DFT results

Calculations on Si on La's site next to Y on La's site in hexagonal La2O3 (P-3m1) (charge 0, spin 1/2, about Cs symmetry) with r2SCAN on HSE06 geometries (remark: this charge is never the stable one) yield a net spin on all the La atoms of 0.44 electrons, a net spin on all the O atoms of 0.43 electrons, a net spin on all the Si atoms of 0.00 electrons and a net spin on all the Y atoms of 0.12 electrons.